{"formula": "S1 Se3 Sn1 Ti1", "sg": "Pm", "xc": "r²SCAN+D3(BJ)", "enthalpy of formation [eV/atom]": -0.86}
{"formula": "Cu1 Ga2 Sc2", "sg": "C2/m", "xc": "PET-OMat-S (machine-learned potential)", "enthalpy of formation [eV/atom]": -0.53}
{"formula": "KRuO3", "sg": "R-3m", "xc": "rSCAN", "remark": "doubtful: it includes the strain energy of another functional's geometry", "enthalpy of formation [eV/atom]": -1.36}
{"formula": "Ga2 In3 Sb5", "sg": "I-4m2", "xc": "DFT-r2SCAN", "enthalpy of formation [eV/atom]": -0.22}